Calculated properties

bare (101) surface of anatase TiO2, N atom (bonded to 2 C and Si) of intact adsorbed SiH(NMe2)3, 0.86 nm⁻² coverage; r2SCAN ΔSCF on r2SCAN+rVV10 geometries (remark: not checked against measurements; at best metastable, as a reacted form is lower); core-level N 1s binding-energy shift (relative to N bonded to 2 C and Si in gaseous SiH(NMe2)3): 0.61 eV; initial-state part of the N 1s shift (relative to N bonded to 2 C and Si in gaseous SiH(NMe2)3): 1.62 eV; final-state (screening) part of the N 1s shift (relative to N bonded to 2 C and Si in gaseous SiH(NMe2)3): -1.01 eV